wurtzite GaN, complex formed by a Fe atom occupying a Ga lattice site and a Sc atom occupying a Ga lattice site (FeGa–ScGa), charge +1, spin 2, about C1 symmetry, nucleus: Fe with 4 N at 1.87 to 1.94 Å, part of the defect and with the most spin by r²SCAN on HSE06 geometries → net spin on the atom (in its Voronoi cell) 3.511 electrons
4H-SiC, complex formed by a vanadium atom occupying a Si lattice site and a F interstitial, 4H polytype, charge -1, spin 1/2, on the hexagonal site of Si, about Cs symmetry, nucleus: Si with 4 C at 1.84 to 1.89 Å, 3.11 Å from the atom with the most spin, mean of 2 alike by HSE06 hybrid DFT (remark: a mean over unlike nuclei or directions) → net spin on the atom (in its Voronoi cell) 0.004 electrons, net s spin on the atom (in its PAW sphere) 0.002 electrons, net p spin on the atom (in its PAW sphere) 0.003 electrons
zinc-blende SiGe [F-43m], Sn on Ge's site next to a vacancy of Si, an ordered alloy, charge -1, spin 1/2, about Cs symmetry, nucleus: Ge with 3 Si at 2.39 to 2.45 Å and 1 Sn at 3.02 Å, with the most spin, mean of 2 alike by HSE06 hybrid DFT (remark: sensitive to the k-mesh) → net spin on the atom (in its Voronoi cell) 0.194 electrons, net s spin on the atom (in its PAW sphere) 0.026 electrons, net p spin on the atom (in its PAW sphere) 0.093 electrons
monoclinic ZrO2, complex formed by a Nb atom occupying a Zr lattice site and a vacant O site (NbZr–VO), charge -2, spin 1/2, on the O site with 4 Zr at a mean 2.21 Å, about C1 symmetry, nucleus: Zr with 6 O at 2.11 to 2.24 Å, 3.12 Å from the atom with the most spin by DD-PBE0 on HSE06 geometries → net spin on the atom (in its Voronoi cell) -0.009 electrons
zinc-blende InP [F-43m], As on In's site, charge +1, spin 1/2, about Td symmetry, nucleus: In with 4 P at 2.56 to 2.57 Å, 6.5 Å from the atom with the most spin, mean of 12 alike by PBEsol on HSE06 geometries → net spin on the atom (in its Voronoi cell) 0.003 electrons
monoclinic HfO2 [P21/c], Ba on Hf's site next to interstitial H, charge 0, spin 1/2, about C1 symmetry, nucleus: Hf with 7 O at 2.00 to 2.77 Å, 2.77 Å from the atom with the most spin by PBEsol on HSE06 geometries (remark: this charge is never the stable one) → net spin on the atom (in its Voronoi cell) -0.005 electrons
diamond-cubic Ge, Cr substitutional (CrGe), at the measured lattice, charge -1, spin 3/2, about C3v symmetry, nucleus: Ge with 3 Ge at 2.43 Å and 1 Cr at 2.45 Å, 2.45 Å from the atom with the most spin by PBEsol on HSE06 geometries (remark: may be spin-contaminated; sensitive to the k-mesh) → net spin on the atom (in its Voronoi cell) -0.007 electrons
ordered Hf0.5Zr0.5O2 [Pc, monoclinic], Sc atom occupying a Hf lattice site (ScHf), polar orthorhombic phase, Hf and Zr in alternate (001) planes, charge 0, spin 1/2, about C1 symmetry, nucleus: Sc with 7 O at 2.11 to 2.32 Å, part of the defect, 2.16 Å from the atom with the most spin by DD-PBE0 on HSE06 geometries (remark: a lower, rearranged state exists) → net spin on the atom (in its Voronoi cell) -0.011 electrons
cubic GaAs, Mn atom occupying a Ga lattice site (MnGa), charge 0, spin 2, about C3v symmetry, nucleus: Mn with 4 As at 2.50 to 2.52 Å, part of the defect and with the most spin by r²SCAN on HSE06 geometries → net spin on the atom (in its Voronoi cell) 4.435 electrons
alpha-Al2O3 [R-3c, rhombohedral], Hg atom occupying an Al lattice site (HgAl), charge +1, spin 1, about C3 symmetry, nucleus: Hg with 6 O at 2.06 to 2.17 Å, part of the defect and with the most spin by HSE06 hybrid DFT → net spin on the atom (in its Voronoi cell) 0.423 electrons, net s spin on the atom (in its PAW sphere) -0.044 electrons, net p spin on the atom (in its PAW sphere) -0.041 electrons, net d spin on the atom (in its PAW sphere) 0.474 electrons
wurtzite AlN [P63mc, hexagonal], complex formed by a C atom occupying a N lattice site and a Ti atom occupying an Al lattice site (CN–TiAl), charge -1, spin 1/2, about Cs symmetry, nucleus: Al with 4 N at 1.85 to 1.90 Å, 3.14 Å from the atom with the most spin, mean of 2 alike by HSE06 hybrid DFT → net spin on the atom (in its Voronoi cell) 0.005 electrons, net s spin on the atom (in its PAW sphere) 0.001 electrons, net p spin on the atom (in its PAW sphere) 0.001 electrons, net d spin on the atom (in its PAW sphere) 0.001 electrons
diamond cubic Si [Fd-3m, cubic], complex formed by a Pt substitutional and a Sn substitutional (PtSi–SnSi), charge -1, spin 1/2, about C1 symmetry, nucleus: Si with 4 Si at 2.35 to 2.37 Å, 3.86 Å from the atom with the most spin by DD-PBE0 on HSE06 geometries (remark: sensitive to the k-mesh) → net spin on the atom (in its Voronoi cell) 0.037 electrons
Si2N2O [Cmc21, orthorhombic], complex formed by a F atom occupying an O lattice site and a N-on-O antisite defect (FO–NO), charge +1, spin 1/2, about Cs symmetry, nucleus: Si with 3 N at 1.68 Å and 1 F at 1.78 Å, 3.17 Å from the atom with the most spin, mean of 2 alike by r²SCAN on HSE06 geometries → net spin on the atom (in its Voronoi cell) 0.001 electrons
HfSiO4 [I41/amd], Ti on Hf's site next to a vacancy of Si, charge -3, spin 1/2, about Cs symmetry, nucleus: Ti with 6 O at 1.75 to 2.39 Å, part of the defect, 3.73 Å from the atom with the most spin by DD-PBE0 on HSE06 geometries → net spin on the atom (in its Voronoi cell) 0.001 electrons
InGaZnO4 [P2/m, monoclinic], complex formed by an Al atom occupying a Zn lattice site and a Li atom occupying a Zn lattice site (AlZn–LiZn), Ga and Zn ordered in rows, charge +1, spin 1/2, about C1 symmetry, nucleus: Ga with 5 O at 1.87 to 2.12 Å, 1.92 Å from the atom with the most spin by r²SCAN on HSE06 geometries → net spin on the atom (in its Voronoi cell) -0.011 electrons
beta-Si3N4, Bi atom occupying a Si lattice site (BiSi), charge 0, spin 1/2, about Cs symmetry, nucleus: Si with 4 N at 1.67 to 1.75 Å, 1.67 Å from the atom with the most spin, mean of 2 alike by PBEsol on HSE06 geometries (remark: this charge is never the stable one) → net spin on the atom (in its Voronoi cell) 0.006 electrons